crystal & symmetry & system & theory & result \\
\hline
monoclinic AlInCu$_2$O$_4$ & C2/m, monoclinic & - & SevenNet-l3i5 (machine-learned potential) & enthalpy of formation -1.56 eV/atom \\
trigonal Al$_2$GaInN$_4$ & P3m1, trigonal & - & DFT-LDA & calculated bandgap energy 1.22 eV \\
MnFe2CoNi2 & P2/m & (001) surface, 12.2 Å film & WC & work function Φ 4.72 eV \\
orthorhombic GaInP$_2$(100) surface & Pmn2$_1$, orthorhombic & thickness t = 8.1 Å & PBEsol+D3(BJ) & IP 5.49 eV \\